Computed values

crystal, space group, functional, result
Cs₂AmCl₆, No. 139, r²SCAN+rVV10, magnetisation μ_0M 0.20 T
Cs₃NpCl₆, No. 12, r²SCAN+rVV10, magnetisation μ_0M 0.12 T
ScNi₉Zn₂, No. 123, r²SCAN, magnetisation μ_0M 0.30 T; electron spin polarisation at ε_F -71 %
Co₆RhIr, No. 187, r²SCAN, magnetisation μ_0M 1.61 T; electron spin polarisation at ε_F -64 %